First-principles data

Q: What does HSE give for the point defect Au(Ge) in rutile germania (most stable configuration of each charge state) (remark: the supercell may bias an open shell's anisotropy; not checked against measurements)?
A: The lowest eigenvalue of the elastic dipole tensor in charge state 0 (positive for lattice expansion) is 9.6 eV, the intermediate principal elastic dipole component, charge 0 (sign convention: positive = expansive) is 15.5 eV and the largest eigenvalue of the defect force-dipole tensor at charge 0 (positive when the defect expands the lattice) is 20.0 eV.

Task: estimate the r²SCAN result for a Si vacancy defect near the (001) Si/Si3N4 interface (on the Si side, 3.8 Å from interface 1, site with 4 Si nearest neighbors, Fermi level at the Si valence band maximum, Si reservoir) (remark: one site in one model; the defect moves or rebonds away from this site; includes a wider rearrangement of the stack; its rebonding leaves an atom further out short of a bond; not converged with the cell's size; not checked against measurements).
Answer: defect formation energy in charge state -1 3.38 eV

Q: What does HISS give for a dangling bond of N3≡Ga• type near the Si3N4 interface with both polar faces of GaN (0.6 Å into the GaN from interface 1, the Ga face, (0001), of GaN against Si3N4, total charge 0, reaction: Ga-H + HF → Ga-F + H2) (remark: one path at one site in one model; not checked against measurements)?
A: The reaction energy for infinitely separated reactants and products is -0.93 eV.

Task: estimate the HSE06 on r²SCAN geometries result for a Ga atom (bonded to 4 O; 2.90 Å from the defect) at an O vacancy holding two H (charge 0; as two H on metals; the missing O was bonded to 3 Ga; nearest metals Ga at 1.9 Å, Ga at 2.3 Å, Ga at 2.4 Å, Ga at 2.9 Å and Ga at 3.0 Å) in amorphous In-Ga oxide (In:Ga = 1:2) (remark: such values missed their lab check; a learned potential made the glass).
Answer: ⁷¹Ga C_Q 21.2 MHz

Q: What does RPBE on rescaled r²SCAN geometries give for (100) cleavage through a layer of substitutional Ca on Mo sites in Mo (molybdenum) (Im-3m) (Ca coverage 2.52 atoms nm⁻² or 1 per 4 primitive 1×1 cells, no net cell charge, cleavage through a 1.58 Å interlayer gap) (remark: not checked against measurements; may be of another magnetic state)?
A: The change in unrelaxed cleavage energy per Ca atom with respect to the pristine crystal is -3.15 eV, the σ_max of the rigid traction–separation curve (estimated at the r²SCAN peak position) is 29.8 GPa and the relative change in cohesive strength vs. the pure crystal (estimated at the r2SCAN peak-stress separation) is -19.7 %.

Task: estimate the r²SCAN+rVV10 result for monoclinic (P21/c) Hf0.5Zr0.5O2 with Pr on 18.8% of the cation sites and compensating vacancies on 4.69% of the O sites (stress-free, one quasi-random Hf13Zr13Pr6O61 cell) (remark: the monoclinic phase is strongly distorted).
Answer: lattice angle β 97.9 degrees and V per cation 36.49 Å3

Q: What does ωB97X-D3(BJ) give for the transition state for the gas-phase protolysis reaction RuF5 + HI → RuF4I + HF (quartet (S = 3/2) route)?
A: The unsigned imaginary frequency νi is 887 1/cm, the net charge of the first reactant fragment from Hirshfeld population analysis is -0.22 e and the integrated spin density on the atoms of reactant 1 is 3.00.

Q: What does PBEsol ΔSCF on r²SCAN+rVV10 geometries give for a C atom (bonded to 3 H and Pt, and to Ta of the surface) of intact adsorbed Pt(MeCp)Me3 on distorted cubic TaN(100) without adsorbates (surface concentration Γ = 0.65 nm⁻²) (remark: not checked against measurements; the thin slab distorts; the surface is metastable, as it has a lower form; partly dissociated, with a bond stretched by over 18%; the slab is probably too thin, so it may be 0.4 eV off)?
A: The C 1s XPS chemical shift vs. C bonded to 3 H and Pt in gas-phase (MeCp)PtMe3 (adsorbate-free surface work function added) is -1.85 eV.